First-principles data

triclinic Ca3RhZn3 [No. 2], Ga_Zn defect (3-fold site), 1 in 12 by MACE-MPA-0 (machine-learned potential) -> substitution energy -0.55 eV
hexagonal ScPdSn [No. 189] by r²SCAN -> volume 19.5 Å³ per atom
MgTb [Pm-3m], Mn substituting for Mg, 25% Mn by GGA-PBEsol (remark: doubtful) -> density of states within about 0.4 eV of the Fermi level 3.792 states/eV per atom
tetragonal Fe5Co4Ni [No. 83] by MACE-MPA-0 (machine-learned potential) -> energy of formation -0.03 eV per atom
tetragonal TiAgAl2 (110) [No. 99], 8.4 Å film by MS-B86bl -> density of states within about 0.2 eV of the Fermi level 0.604 states/eV per atom
Bi2Sb4Se4Te5 [Cm], sheet, 2 layers by HISS (remark: doubtful) -> electron affinity 4.48 eV
orthorhombic La2AlSi [No. 26], Ge_Si defect, 1 in 8 by r²SCAN -> density of states within about 0.4 eV of the Fermi level 0.830 states/eV per atom
Na4MoN2O2 [P-1], F substituting for O (4-fold site), 1 in 8 by LDA -> net spin moment of the cell 1 μB, largest spin moment on one atom 0.514 μB
trigonal Cs2PtF6 (11-20) [No. 164], 6.2 Å film by LDA -> ionization potential 5.99 eV
rhombohedral BaRhCu2 [No. 166] by SCAN+rVV10 -> calculated band gap 0.00 eV
Ca3SiO [Imma], In substituting for Ca (11-fold site), 1 in 18 by SevenNet-l3i5 (machine-learned potential) -> substitution energy 1.50 eV
scheelite-type SrCrO4, vanadium replacing Cr, 12.5% V by r²SCAN -> net spin moment of the cell 1 μB, largest spin moment on one atom 0.209 μB
tetragonal LaIrSiN [No. 129], P_N defect, 1 in 8 by r²SCAN -> lattice constant a 4.039 Å, lattice constant c 8.346 Å, mean distance from the doped site to its nearest neighbour 2.157 Å, change in volume per atom 2.658 %
CuSbSe [Pnma], (010) surface, 4.1 Å film by r²SCAN -> surface energy 0.37 J/m²
Hf4SSe6Te [Cm], sheet, 2 layers by r²SCAN+D3(BJ)-ATM -> ionization potential 5.46 eV
trigonal Sn2GeS2Se4 [No. 156], Bi_Sn defect (next to 3 S and 3 Se), 1 in 8 by r²SCAN+D3(BJ) -> calculated gap between filled and empty levels 0.000 eV
cubic ZrIrPdAl (110) [No. 216], 4.5 Å film by PBEsol+DMFT -> largest lasting moment of a d shell in the paramagnet 0.019 μB, largest instantaneous moment of a d shell 0.743 μB, mass enhancement of the quasiparticles 1.005
Pd4As [P-421c], (101) surface, 7.6 Å film by HSE -> density of states within about 0.2 eV of the Fermi level 0.354 states/eV per atom
EuCo2P2 [I4/mmm] by HSE -> net moment 1.75 μB per atom
tetragonal HfZr2NbN4 (110) [No. 123], 11.2 Å film by SG4 -> density of states within about 0.2 eV of the Fermi level 0.338 states/eV per atom
Co3Si2 [P-3m1], (0001) surface, 9.3 Å film by PET-OMat-S (machine-learned potential) -> surface energy 1.90 J/m²
monoclinic VTeSe4 [No. 12] by HSE06+D3(BJ) -> density of states within about 0.2 eV of the Fermi level 0.182 states/eV per atom, spin polarisation near the Fermi level 79.18 %, largest spin moment on one atom 1.764 μB
tetragonal Co3Ga (100) [No. 139], 3.6 Å film by HSE -> work function 4.25 eV
tetragonal SrIrSi [No. 129] by r²SCAN+SOC -> density of states within about 0.2 eV of the Fermi level 0.457 states/eV per atom